| Crystal | Space group | Case | Theory | Remark | A<sub>iso</sub>(¹¹⁵In) [MHz] | Anisotropic ¹¹⁵In hyperfine interaction constant b (A∥ = a + 2b) [MHz] |
|---|---|---|---|---|---|---|
| bixbyite In<sub>2</sub>O<sub>3</sub> | - | vacancy on the In sublattice, charge +2, spin 3/2, on the In site with 6 O at a mean 2.19 Å, about C2 symmetry, nucleus: In with 6 O at 2.12 to 2.47 Å, 4.16 Å from the atom with the most spin, mean of 2 alike | r²SCAN on HSE06 geometries | a lower, rearranged state exists; the state is in doubt; the ground state is unsure; the isotropic part lacks core polarization | -13.1 | 0.16 |
| GaInO<sub>4</sub>Zn | #10 | complex formed by a Zn-on-Ga antisite and N on the O site, Ga and Zn ordered in rows, charge +3, spin 1/2, on the O site with 1 Ga and 3 In at a mean 2.15 Å, about C1 symmetry, nucleus: In with 5 O at 2.05 to 2.27 Å and 1 N at 2.28 Å, 2.28 Å from the atom with the most spin | HSE06 hybrid DFT | the isotropic part lacks core polarization | 56.1 | 9.17 |